Computed values

An O atom (bonded to 2 In and 2 Zn; 2.98 Å from the defect) at an O vacancy holding one H (charge -1; as H on metal; the missing O was bonded to 1 In, 1 Ga and 1 Zn; nearest metals In at 1.6 Å, Ga at 1.7 Å, Zn at 2.5 Å, Zn at 2.7 Å and Ga at 3.7 Å) in InGaZnO4 with an amorphous structure was studied in r2SCAN meta-GGA (remark: not checked against measurements; a learned potential made the glass; metals trap two of the electrons, and in HSE06 such forms are almost never as stable as charge +1; without the cell's charged background, about 0.2 eV higher per unit of positive charge; with the core hole its sign may differ), where its initial-state oxygen 1s core-electron binding energy minus its mean value in the film without defects equals 0.43 eV and its change in the atom's initial-state O 1s binding energy on introducing the defect equals -0.01 eV.